Task: estimate the r2SCAN+rVV10 with HSE06 band edges result for F on S's site in Bi2Se2S (R3m) (in the growth that favours it most).
Answer: formation energy with Fermi level at valence band top (charge +1) -0.38 eV and formation energy with Fermi level at valence band top (charge 0) 0.72 eV

Q: What does r2SCAN with HSE06 band edges give for Al replacing Mg in double perovskite La2MgGeO6 (in the growth limit that most favours this defect) (remark: further charges may be stable)?
A: The formation energy with Fermi level at valence band top (charge +1) is -2.84 eV and the formation energy with Fermi level at valence band top (charge -1) is 7.75 eV.